We ran r²SCAN+rVV10 on the reaction O-AlMe2* + H2 → O-AlHMe* + CH4 (co-reactant's ligand exchange; following O-H* + AlMe3 → O-AlMe2* + CH4; the grafted Al is bonded to one O and one OH of the surface) on α-cristobalite SiO2(101) with 4.9 single silanols per nm² (1.63 nm² cell) and found that its E_HOMO − E_vac of the slab before the reaction step is -6.67 eV, its E_LUMO − E_vac of the slab before reaction is -1.56 eV and its out-of-plane dipole moment change per cell from the starting surface to the transition state (outward positive) is 0.25 e Å.

When the etch step (*Ge)2(*SiH)Ge• + IF5(g) → (*Ge)2(*SiH)GeF + IF4(g) (the dangling bond taking F from IF5) on dimerized Si0.5Ge0.5(100)-(2×1) with all dimer atoms singly capped by hydrogen (1.22 nm² cell) is calculated with r²SCAN+rVV10 (remark: its k-points omit Γ, so the gap may be too wide; one random arrangement of the alloy), the E_HOMO − E_vac of the slab before reaction is -4.99 eV and the vacuum-aligned LUMO level of the starting slab is -4.10 eV.

When the etch step *AlF2 + HF(g) → *AlF2-F + H (on 1 O), where F is shared with Al (HF splitting its H-F bond; once the site has reacted with 2 HF) on pristine α-Al2O3(1-102) (1.22 nm² cell) is calculated with r²SCAN+rVV10, the E_HOMO − E_vac of the slab before reaction is -6.67 eV, the vacuum-aligned LUMO level of the starting slab is -2.00 eV and the Δμz per cell (surface with adsorbed products − initial surface, z pointing out of the surface) is -0.22 e Å.

We ran r²SCAN+rVV10 on the etch step (*N)2SiF2 + CHF3(g) → (*N)SiF3 + *N(CHF2) (CHF3 breaking the Si-N back bond; once the site has reacted with 1 HF; the site also has a dative bond to *NH2) on β-Si3N4(0001) surface with 6.0 F atoms and 6.0 NH groups per nm² (1.50 nm² cell) (remark: one edge is a state of the slab's back) and found that its E_HOMO − E_vac of the slab before reaction is -6.47 eV and its vacuum-aligned LUMO level of the starting slab is -1.86 eV.